Simulation summary

[optB88-vdW//r2SCAN+rVV10] amorphous Al2O3 with 7.2 OH per nm², reaction triazole → C2H2N3* + H* (by N-H scission; triazole = 1,2,4-triazole), 1.11 nm² cell (remark: not checked against measurements; one patch of a glass that a learned potential made; other bonds change too; the slab has a lower form): reaction energy with the products still adsorbed, referenced to the separated reactants = -1.06 eV
[PBEsol (partly with r2SCAN force constants) + T-matrix and Boltzmann transport] bixbyite In2O3, Zn_i, charge state +2, free-carrier scattering neglected, defect concentration 1 × 10²⁰ cm⁻³, T = 300 K, RTA (remark: the same calculation in r2SCAN missed its lab check on dopants that give free carriers; the defect's scattering is probably a little low): frequency below which phonons carry 50% of the heat = 1.1 THz, phonon mean free path at 50% cumulative thermal conductivity = 150 nm
[r2SCAN molecular dynamics] α-quartz SiO2(0001) with 9.7 geminal silanols per nm², then modified (OH replaced by Cl: 0.7 per nm²), recoil ejection of Cl from the surface, PKA: outermost Cl with 1 Cl–Si bond to the surface, E_PKA = 6.31 eV, direction: outward normal, cell: 1.44 nm², temperature: 0 K, one trajectory: backward pull on the Cl atom 8.8 fs into the trajectory = 2.77 eV/Å, backward pull on the Cl atom 19.3 fs into the trajectory = 2.80 eV/Å, backward pull on the Cl atom 31.3 fs into the trajectory = 2.28 eV/Å, backward pull on the Cl atom 46.3 fs into the trajectory = 1.37 eV/Å, backward pull on the Cl atom 64.3 fs into the trajectory = 0.81 eV/Å, backward pull on the Cl atom 85.3 fs into the trajectory = 0.46 eV/Å
[scalar-relativistic r2SCAN] an isolated pair of neutral P and Os atoms, lowest electronic state found, head-on collision, by centre-of-mass energy (remark: not checked against measurements): r_min at 1000 eV = 0.577 Å, r_min at 3000 eV = 0.4062 Å
[LAK ΔSCF on r2SCAN geometries] a-InGaZnO4, Zn atom (neighbours O at 1.89, 1.94 and 2.08 Å; H at 1.66 Å; nearest metal Zn at 2.98 Å; 1.66 Å from the defect) at an O vacancy holding one H (charge -1; as H on metal; the missing O was bonded to 1 In and 3 Zn; nearest metals Zn at 1.7 Å, Zn at 1.9 Å, Zn at 2.6 Å, In at 3.1 Å and Ga at 3.3 Å) (remark: not checked against measurements; a learned potential made the glass; metals trap two of the electrons, and in HSE06 such forms are almost never as stable as charge +1; without the cell's charged background, about 0.2 eV higher per unit of positive charge): ΔBE(Zn 2p) relative to the Zn mean in the defect-free film = -0.05 eV
[r2SCAN] diamond cubic Si, Na_i–B_Si pair, charge 0, C3v symmetry, local vibrational mode: the 2nd highest of 2, 2-fold degenerate (remark: less sure, as it changed much in a smaller cell): kinetic energy distribution (KED) fraction for the B atom in the defect = 0.15, largest single-atom fractional contribution to the mode kinetic energy among the 3 Si neighbors 2.48 Å away from the Na of the defect = 0.14, 2nd largest fractional contribution to the mode kinetic energy among the 3 Si neighbours 2.48 Å away from the Na of the defect = 0.13, squared amplitude of the normalised mass-weighted eigenvector on a Si atom 2.48 Å from the defect Na, 3rd largest of 3 such values = 0.12, modal KE fraction (nearby Si, higher value of 2) = 0.06, fraction of the mode's kinetic energy on a nearby Si atom (smaller contribution of 2 such atoms) = 0.05
[ωB97M-V//ωB97X-D3(BJ)] gaseous BMe2Et, name: ethyldimethylborane: energy change on structural relaxation of the cation after vertical ionization = -0.96 eV
[a collision-limit estimate on ωB97M-V//PBE0-D3(BJ)] the gas-phase reaction SbH2(nPr) → SbH2 + nPr (remark: not checked against measurements): log10 of the upper limit to the high-pressure-limit rate constant (s⁻¹) at 200 °C = -5.8, log10 of the upper limit to the high-pressure-limit rate constant (s⁻¹) at 300 °C = -1.5, log10 of the upper limit to the high-pressure-limit rate constant (s⁻¹) at 400 °C = 1.5
[rev-vdW-DF2] SiF2I2* dissociation to SiFI2* + F* on Si-terminated RhSi(011), a MnP-type structure indexed with b < a < c (remark: this method missed its lab check; the path may rise further; only an estimate, as no saddle converged; further bonds break past the saddle): transition-state energy relative to the adsorbed reactant = 0.17 eV, energy of the activated complex relative to the reactant in the gas phase = -0.53 eV
[r2SCAN+rVV10] hydrogenated amorphous silicon (a-Si:H) containing 10% hydrogen (H12Si108 supercell), one Ar atom, TS for passage through one cell's bottleneck, a ring of 12 Si, centre 1.52 Å from the closest atom of the undisturbed matrix, closest approach of guest Ar to host H 2.39 Å (remark: a learned potential made the glass; bonds of the glass change): ω_harm of the guest (highest mode, fixed host) = 190 cm-1, rigid-host harmonic frequency ω of guest mode 2 (in descending order of frequency) = 170 cm-1
[ωB97M-V//ωB97X-D3(BJ)] cleavage of the GaH(NH3)–H bond in gas-phase GaH2(NH3) (remark: not checked against measurements): bond dissociation energy D_0 = 1.91 eV
[r2SCAN+rVV10] bare Ru(0001), Ru atom (in C14H16Ru; bonded to 10 C, and to Ru of the surface) of reacted Ru(EtCp)2 (split into C14H16Ru (on Ru) and 2 × H (on Ru)), coverage 0.99 per nm² (remark: other products may be lower): shortest Ru–C bond = 2.17 Å, longest Ru–C bond length = 2.27 Å, Ru–Ru(surface) bond distance = 2.92 Å, vertical offset Δz from the highest non-H atom of the pre-adsorption surface = 2.9 Å